DFT results

r²SCAN+rVV10 with HSE06 band edges gives Fm-3m ZrC(100) on P-62m CaP(10-10) (remark: this method failed a lab check: a barrier's change between two metals on one substrate) an Ec − EF at the interface of 0.663 eV and an EF − Ev at the interface of 0.364 eV.
r²SCAN+rVV10 with HSE06 band edges gives RbCaF3 (110) (Pm-3m) with an AlInP2 (112) (P-4m2) [zincblende (110)] overlayer a valence band offset ΔEv (positive if lower in RbCaF3) of 4.90 eV and a conduction band offset ΔEc (positive if lower in RbCaF3) of -1.63 eV.